crystal; symmetry; system; method; remark; result
Ca3EuBi2Sb4; Cm; -; DFT (r2SCAN); -; calculated band gap 0.0 eV
Ga2Se3; C2/m; sheet, 2 layers; r2SCAN+D3(BJ); -; cleavage energy 0.3 J/m²
Au2Si; Fm-3m; -; DFT (r2SCAN); -; density of states within about 0.4 eV of the Fermi level 0.354 states/eV per atom
TiCu2(10-10) surface; P6/mmm; 7.3 Å film; optB86b-vdW; doubtful: it includes the strain energy of another functional's geometry; surface energy 2.3 J/m²
Ru2CoAl2(001) surface; I4/mmm; 14.0 Å film; PET-OMat-S (machine-learned potential); -; surface energy 1.2 J/m²
Ta6RhNi; Pm-3; -; DFT (r2SCAN); -; "Poisson's ratio (Hill average) 0.294; longitudinal speed of sound in a polycrystal 4.873 km/s; transverse speed of sound in a polycrystal 2.634 km/s; elastic Debye temperature 343.1 K"
Ir4NiCuGa2; P4/mmm; platinum on the nickel site (Pt_Ni), 1 in 4; DFT (r2SCAN); -; "density of states within about 0.4 eV of the Fermi level 0.648 states/eV per atom; spin polarisation near the Fermi level -14.84 %; net spin moment of the cell 7.478 μB; largest spin moment on one atom 1.219 μB"
NbN; Pm-3m; -; PBEsol+DMFT; -; "largest lasting moment of a d shell in the paramagnet 0.119 μB; largest instantaneous moment of a d shell 1.618 μB; mass enhancement of the quasiparticles 1.109"
ZnO2; Pa-3; iridium on the zinc site (Ir_Zn), 1 in 8; WC; -; "net spin moment of the cell 0.999 μB; largest spin moment on one atom 0.068 μB"
Pd2NiTe2(010) surface; Ibam; 11.3 Å film; hybrid DFT (HSE06); doubtful: it includes the strain energy of another functional's geometry; surface energy 0.2 J/m²
Nb2MoCo; Fm-3m; chromium on the niobium site (Cr_Nb), 1 in 16; PET-OMat-S (machine-learned potential); -; substitution energy 0.8 eV
Co5CuAl6(010) surface; Cmmm; 12.1 Å film; vdW-DF2; -; "density of states within about 0.2 eV of the Fermi level 0.540 states/eV per atom; largest spin moment on one atom 0.003 μB"
HfNiSi2; P4/nmm; -; hybrid DFT (HSE06); -; density of states within about 0.2 eV of the Fermi level 0.390 states/eV per atom
Sr2MgRhO6; R-3; Cl substituting for O, 1 in 18; DFT (r2SCAN); not the ground state; "density of states within about 0.4 eV of the Fermi level 0.242 states/eV per atom; spin polarisation near the Fermi level -86.41 %; net spin moment of the cell 8 μB; largest spin moment on one atom 1.249 μB"
ordered In0.75Al0.125Ga0.125As0.75P0.25; I4/mmm; -; DFT (r2SCAN); -; volume 21 Å³ per atom
ordered In0.75Al0.25Sb0.75As0.25; Pm; -; DFT (r2SCAN); -; energy of formation -0.3 eV per atom